First-principles data

Calculations on cobalt nickel silicide (CoNi₃Si₈) (Cmmm) (+3% strain applied along the [010] axis) with GFN1-xTB (tight binding) yield an energy difference ΔE with respect to the unstrained lattice of 0.513 meV/atom and a uniaxial stress (tension positive) of 0.168 GPa. When unstrained GaN (wurtzite, P63mc) is measured, the band gap is 3.4 eV (at Γ). Calculations on gallium nitride (GaN) (P6₃mc) (at the lattice parameters of NbN) with GGA-PBEsol yield a computed Eg of 0.57 eV.